{"formula": "TiMo3S2Se6", "sg": "P3m1", "case": "neutral S vacancy (site 1 of 2), 48-atom cell, from the pure elements", "xc": "MS-PBEl", "remark": "doubtful: it includes the strain energy of another functional's geometry", "ΔEf [eV]": 3.1}
{"formula": "(11-20)-oriented Cr2RhN surface", "sg": "R3m, no. 160", "case": "4.0 Å thick", "xc": "r²SCAN", "E_surf [J/m²]": 2.6}
{"formula": "(100)-oriented La3Zn2Ga surface", "sg": "Cmmm, no. 65", "case": "7.8 Å thick", "xc": "PBEsol", "remark": "doubtful", "DOS within ~0.2 eV of EF [states/eV per atom]": 0.788}
{"formula": "TiV3O8", "sg": "Pm, no. 6", "case": "neutral vacant oxygen site (site 4 of 8), 24-atom supercell, referenced to the pure elements", "xc": "HSE06", "remark": "doubtful: it includes the strain energy of another functional's geometry", "ΔEf [eV]": 4.6}
{"formula": "HfVS2Se2", "case": "neutral vacant vanadium site in a sheet, 36-atom simulation cell", "xc": "HSE12", "remark": "doubtful: this k-mesh is coarse for a metal", "E_vac − EF [eV]": 6.1}
{"formula": "CaBi2RuO6", "sg": "R3", "case": "neutral Ca-on-Bi antisite (site 2 of 2), 30-atom cell", "xc": "r²SCAN", "DOS within ~0.4 eV of EF [states/eV per atom]": 0.253, "spin polarization near the Fermi level [%]": -98.63, "net spin magnetisation per cell [μ_B]": 7, "largest local magnetic moment (spin contribution) [μ_B]": 1.531}
{"formula": "AgNCO", "sg": "P21/m, no. 11", "case": "silver-site lithium, 1 of 8 replaced", "xc": "r²SCAN+D3(BJ)", "remark": "doubtful", "lattice constant b [Å]": 6.227, "c-axis lattice parameter [Å]": 5.401, "mean dopant-site bond length (CN = 2) [Å]": 1.989}
{"formula": "CaAg2Zn2", "sg": "I4/mmm", "case": "(100) surface, 6.2 Å film", "xc": "HSE06", "computed VBM–CBM gap [eV]": 0.0}